First-principles data

Within r2SCAN, Rh2SbAs (Pmn21, no. 31) is found to have an ε″ (interband, 3 eV) of 14 and an ε″ (interband, 5 eV) of 14.
HfZr2Ni9 (P4/mmm, no. 123) was studied in r2SCAN, where its ε″ (interband, 0.5 eV) equals 7.3, its ε″ (interband, 0.75 eV) equals 16, its ε″ (interband, 1 eV) equals 15, its ε″ (interband, 1.25 eV) equals 19, its ε″ (interband, 1.5 eV) equals 43 and its ε″ (interband, 2 eV) equals 45.
Within r2SCAN, Ni2HfSn (P63/mmc) is found to have an ε″ (interband, 3 eV) of 16 and an ε″ (interband, 5 eV) of 12.
Within r2SCAN, HfTiAuN (Cmcm, no. 63) is found to have an ε″ (interband, 3 eV) of 14 and an ε″ (interband, 5 eV) of 8.8.
Within r2SCAN, Zr2Ni6Zn (C2/m, no. 12) is found to have an ε″ (interband, 3 eV) of 17 and an ε″ (interband, 5 eV) of 8.1.
TiSe (P21/m, no. 11) was studied in r2SCAN+rVV10, where its ε″ (interband, 0.5 eV) equals 74, its ε″ (interband, 0.75 eV) equals 23, its ε″ (interband, 1 eV) equals 14, its ε″ (interband, 1.25 eV) equals 14, its ε″ (interband, 1.5 eV) equals 15 and its ε″ (interband, 2 eV) equals 14.
Ca2Rh3Ir (P63/mmc, no. 194) was studied in r2SCAN, where its ε″ (interband, 3 eV) equals 16 and its ε″ (interband, 5 eV) equals 5.2.
Pd8P (I4/mmm, no. 139) was studied in r2SCAN, where its ε″ (interband, 3 eV) equals 10 and its ε″ (interband, 5 eV) equals 5.6.
Within r2SCAN, Dy2PtAl6Si4 (R-3m, no. 166) is found to have an ε″ (interband, 0.5 eV) of 15, an ε″ (interband, 0.75 eV) of 16, an ε″ (interband, 1 eV) of 21, an ε″ (interband, 1.25 eV) of 18, an ε″ (interband, 1.5 eV) of 17 and an ε″ (interband, 2 eV) of 25.
Within r2SCAN, Rh2SnGe (Pmmn, no. 59) is found to have an ε″ (interband, 3 eV) of 10 and an ε″ (interband, 5 eV) of 12.
CaW2B6 (Immm, no. 71) was studied in r2SCAN, where its ε″ (interband, 3 eV) equals 9.8 and its ε″ (interband, 5 eV) equals 11.
La4SiSbS2 (P2/m, no. 10) was studied in r2SCAN+rVV10, where its ε″ (interband, 0.5 eV) equals 2.0, its ε″ (interband, 0.75 eV) equals 2.5, its ε″ (interband, 1 eV) equals 5.7, its ε″ (interband, 1.25 eV) equals 8.3, its ε″ (interband, 1.5 eV) equals 9.1 and its ε″ (interband, 2 eV) equals 6.3.
Within r2SCAN+rVV10, CoGa2Se4 (P-3m1) is found to have an ε″ (interband, 0.5 eV) of 2.7, an ε″ (interband, 0.75 eV) of 0.97, an ε″ (interband, 1 eV) of 2.1, an ε″ (interband, 1.25 eV) of 1.6, an ε″ (interband, 1.5 eV) of 3.2 and an ε″ (interband, 2 eV) of 3.4.
LaAg3Al2 (P6/mmm, no. 191) was studied in r2SCAN, where its ε″ (interband, 3 eV) equals 11 and its ε″ (interband, 5 eV) equals 7.2.
Within r2SCAN, SmMgPd (P-62m, no. 189) is found to have an ε″ (interband, 0.5 eV) of 94, an ε″ (interband, 0.75 eV) of 58, an ε″ (interband, 1 eV) of 38, an ε″ (interband, 1.25 eV) of 20, an ε″ (interband, 1.5 eV) of 19 and an ε″ (interband, 2 eV) of 16.
Within r2SCAN, Ni9Zn2Al (P4/mmm, no. 123) is found to have an ε″ (interband, 3 eV) of 9.1 and an ε″ (interband, 5 eV) of 7.5.
Within r2SCAN, Ca2RuAl3 (R-3m, no. 166) is found to have an ε″ (interband, 3 eV) of 9.8 and an ε″ (interband, 5 eV) of 7.1.
Sr2InGe (Amm2, no. 38) was studied in r2SCAN, where its ε″ (interband, 3 eV) equals 12 and its ε″ (interband, 5 eV) equals 5.2.
Ba2Zn4GaSi3 (P-4m2, no. 115) was studied in r2SCAN, where its ε″ (interband, 3 eV) equals 20 and its ε″ (interband, 5 eV) equals 7.2.
LaCu2Ga2 (I4/mmm, no. 139) was studied in r2SCAN, where its ε″ (interband, 0.5 eV) equals 56, its ε″ (interband, 0.75 eV) equals 39, its ε″ (interband, 1 eV) equals 28, its ε″ (interband, 1.25 eV) equals 19, its ε″ (interband, 1.5 eV) equals 14 and its ε″ (interband, 2 eV) equals 8.1.
Au2Sn (I4/mmm, no. 139) was studied in r2SCAN, where its ε″ (interband, 3 eV) equals 12 and its ε″ (interband, 5 eV) equals 4.7.
Sc6MnSn2 (P-62m, no. 189) was studied in r2SCAN, where its ε″ (interband, 3 eV) equals 9.4 and its ε″ (interband, 5 eV) equals 7.0.
Sn6As5 (C2/m, no. 12) was studied in r2SCAN+rVV10, where its ε″ (interband, 3 eV) equals 17 and its ε″ (interband, 5 eV) equals 3.0.
Sr4PtAu (P4/mmm, no. 123) was studied in r2SCAN, where its ε″ (interband, 3 eV) equals 2.3 and its ε″ (interband, 5 eV) equals 5.0.